rhombohedral cesium hexafluorotantalate(V) (space group #148); DD-RSH-CAM; computed band gap 13.6 eV
VNi2Zn3 (space group P4/mmm); HSE06; computed band gap 0.0 eV
orthorhombic intermetallic Y2Cu2Al (space group #65); BLYP; computed band gap 0.0 eV
triclinic C19H14F6N2 (space group #2), under 1 GPa pressure; DD-RSH-CAM; computed band gap 4.4 eV
Mo2Si (space group P-31m), +1.5% biaxial strain in the (0001) plane; SCAN; computed band gap 0.0 eV
orthorhombic intermetallic Au2CuIn (space group #59); HSE06; computed band gap 0.0 eV
cubic cesium hexafluorogermanate (space group #225); r2SCAN; computed band gap 7.4 eV
tetragonal K4Mg4As2BiSb (space group #107); r2SCANh; computed band gap 1.7 eV
trigonal Sr2CN2Cl2 (space group #164); HSE06; computed band gap 4.8 eV
trigonal tantalum tin platinum sulfide TaSnPtS6 (space group #156); HSE06; computed band gap 0.0 eV
cubic neptunium monosulfide (space group #221); LDA; computed band gap 0.0 eV
orpiment (arsenic(III) sulfide), -1.2% [001] uniaxial strain; HSE06+D3(BJ); computed band gap 2.7 eV [experimental value: unstrained As2S3 (monoclinic, P21/c): band gap 2.5 eV]
rhombohedral Sb5Ga2P6As (space group #160); PBEsol; computed band gap 0.0 eV
monoclinic copper palladium cobalt oxide CuPdCo2O4 (space group #10); TM; computed band gap 0.0 eV
Cs2AuAs (space group Cmcm); DD-RSH-CAM; computed band gap 1.8 eV
In5AlP3Sb3 (space group Amm2), on the lattice of In5AlAs3Sb3; HSE06; computed band gap 0.0 eV
rhombohedral In6AlAs6P (space group #160); HSE06; computed band gap 0.7 eV
monoclinic gold bismuth telluride AuBiTe (space group #15), under biaxial strain of +2.4% in the (001) plane; PBEsol0; computed band gap 0.9 eV
cubic Li4HF3 (space group #221); HSE06; computed band gap 8.6 eV
monoclinic Cu4ZnCdGe2S2Se6 (space group #8), under 3 GPa pressure; CAM-B3LYP; computed band gap 3.8 eV
β-tin(II) sulfide (space group #63); HSE06; computed band gap 0.7 eV [experimental value: SnS (orthorhombic, Pnma): band gap 1.08 eV]
tetragonal intermetallic Ta4Rh (space group #87), under biaxial strain of -3% in the (001) plane; BEEF-vdW; computed band gap 0.0 eV
In2Ga2AlSb5 (space group C222); MN12-SX; computed band gap 0.5 eV
monoclinic lanthanum indium copper telluride LaInCu2Te4 (space group #10); HSE06; computed band gap 0.5 eV